First-principles data

Calculations on SrAlGe (P-6m2) with r2SCAN meta-GGA yield a magnitude of C_Q(Al) of 0.492 MHz, a highest zero-field quadrupole resonance frequency of the Al nuclei of 0.148 MHz, a main component V_zz of the EFG tensor at Ge of -0.67 ×10²¹ V/m², an EFG asymmetry parameter η at the Ge site of 0.00, a magnitude of C_Q(Ge) of 3.16 MHz and a highest zero-field quadrupole resonance frequency of the Ge nuclei of 0.527 MHz.